{"formula": "Be5Si3", "sg": "P3m1, no. 156", "xc": "PBEsol", "shear elastic modulus [GPa]": 29, "E [GPa]": 77}
{"formula": "La2YMg2", "sg": "I4/mmm, no. 139", "xc": "PBEsol", "shear elastic modulus [GPa]": 20, "E [GPa]": 51}
{"formula": "Zn2InPSe2", "sg": "P3m1, no. 156", "xc": "r²SCAN+rVV10", "shear elastic modulus [GPa]": 30, "E [GPa]": 79}
{"formula": "LuCuZnAsP", "sg": "P3m1", "xc": "r2SCAN", "shear elastic modulus [GPa]": 50, "E [GPa]": 128}
{"formula": "As2Te2O9", "sg": "R-3c", "xc": "r2SCAN", "shear elastic modulus [GPa]": 46, "E [GPa]": 122}
{"formula": "Zr2AsSe", "sg": "P4/mmm, no. 123", "xc": "r2SCAN", "shear elastic modulus [GPa]": 55, "E [GPa]": 143}
{"formula": "MgGa2O4", "sg": "P213", "xc": "r2SCAN", "shear elastic modulus [GPa]": 89, "E [GPa]": 231}
{"formula": "RuRhIn2", "sg": "Fm-3m, no. 225", "xc": "r²SCAN+rVV10", "shear elastic modulus [GPa]": 91, "E [GPa]": 234}